Nb6Mo5Mn [Immm], neutral H interstitial, 24-atom cell by r2SCAN+rVV10 => D(E) averaged from about 0.4 eV below to about 0.4 eV above EF 0.602 states/eV per atom
(010) AuLaSrSTe2 surface [Cmcm], 14.4 Å slab by HSE06 hybrid DFT => VBM depth below vacuum 4.04 eV
(100) Li2RbF3 surface [I4/mmm], 5.8 Å slab by HSE06 hybrid DFT => theoretical direct gap Eg,dir 7.396 eV
WVB4 [Pmmm] by HSE06 hybrid DFT => D(E) averaged from about 0.4 eV below to about 0.4 eV above EF 0.342 states/eV per atom